First-principles data

Task: estimate the PBE0 result for CuSb4AlTe8 (C2/m) (under uniaxial strain of +1% in the [010] direction).
Answer: calculated smallest direct gap 0.187 eV

Task: estimate the LDA result for PbMgSeTe (P3m1).
Answer: E_form -0.59 eV per atom